When a near-interface V_Ga for SiO$_2$ on polar-face Al$_{0.25}$Ga$_{0.75}$N (Al$_{0.25}$Ga$_{0.75}$N side of interface 1 (metal face (0001), against SiO$_2$), 5.8 Å deep, coordinated by 4 N) is calculated with hybrid DFT (HSE06) (remark: one site in one model; shallow levels aren't counted; the defect moves or rebonds away from this site; a broken-symmetry spin state), the lowest-energy charge state with the Fermi level at the Al$_{0.25}$Ga$_{0.75}$N valence band edge is 4 e and the stable charge state at the CBM of Al$_{0.25}$Ga$_{0.75}$N is -3 e.

When N at the O site near the Al$_{0.25}$Ga$_{0.75}$N(0001) interface with Al$_2$O$_3$ on top (interface 2, Al$_{0.25}$Ga$_{0.75}$N (000-1) (N face)/amorphous Al$_2$O$_3$, d = 2.9 Å into the Al$_2$O$_3$, site bonded to 3 Al atoms) is calculated with TASK (remark: one site in one model; shallow levels aren't counted; includes a wider rearrangement of the stack; a more oxidized form may be more stable; its depth differs with its charge), the lowest-energy charge state with the Fermi level at the Al$_{0.25}$Ga$_{0.75}$N valence band edge is 3 e and the stable charge state at the CBM of Al$_{0.25}$Ga$_{0.75}$N is -1 e.

We ran hybrid DFT (HSE06) on an N dangling bond (backed by two Si) with added H near the interface of Si$_3$N$_4$ on the polar faces of Al$_{0.25}$Ga$_{0.75}$N (2.8 Å into a-Si$_3$N$_4$ from interface 1, where Si$_3$N$_4$ meets the metal-polar (0001) face of Al$_{0.25}$Ga$_{0.75}$N) (remark: one site in one model; shallow levels aren't counted; a lower structure may be missing; the carrier is trapped on other atoms nearby) and found that its lowest-energy charge state with the Fermi level at the Al$_{0.25}$Ga$_{0.75}$N valence band edge is 1 e and its stable charge state at the CBM of Al$_{0.25}$Ga$_{0.75}$N is 0.00 e.